Calculated properties

[DFT (r2SCAN)] Ni diffusion along the Σ5 (210)[001] symmetric tilt grain boundary in fcc Ag (remark: this method missed its lab check; may depend on the cell's width): interstitial or interstitialcy Ni defect energy, with the most stable Ni state there as zero = 0.13 eV